Calculated properties

PBEsol run on Au3GeSb in P-1, (010) surface, 18.7 Å film finished: calculated bandgap energy = 0.00 eV
HISS run on (0001) Ca4Ag2Ga surface in R-3m, rhombohedral, 8.3 Å thick finished: calculated bandgap energy = 0.00 eV
HSE06 run on Hf2Ru in P4/mmm, (110) surface, 9.1 Å film finished: calculated bandgap energy = 0.00 eV
HSE06 run on (10-10) BaPdIn surface in P-62m, hexagonal, 20.1 Å thick finished: calculated bandgap energy = 0.00 eV
HSE06 run on (110) Ba2SrMg surface in P4/mmm, tetragonal, 15.3 Å thick finished: calculated bandgap energy = 0.00 eV
HSE06 run on (11-20) InMnGaF6 surface in P312, trigonal, 5.4 Å thick finished: calculated bandgap energy = 4.71 eV
WC run on CaMg2Au3 in P4/mmm, tetragonal finished: calculated bandgap energy = 0.00 eV
PBEsol run on SrCuZnGe2, (100) film, about 9 Å thick (on the ordered crystal's own axes), with In for the outermost Zn finished: calculated bandgap energy = 0.00 eV
r2SCAN run on Ba2YS3, (010)-oriented film, film thickness ~13 Å, plane indexed on the ordered lattice finished: calculated bandgap energy = 0.00 eV
HSE06 run on (010) Fe2Pt3Al surface in Cmmm, orthorhombic, 11.7 Å thick finished: calculated bandgap energy = 0.00 eV
HSEsol+SOC run on (100) Ir2PdSi2 surface in P4/mbm, tetragonal, 10.5 Å thick finished: calculated bandgap energy = 0.00 eV
HSE06+D3(BJ) run on ordered Zr0.25Ti0.75Te2 in R-3m, rhombohedral finished: calculated bandgap energy = 0.00 eV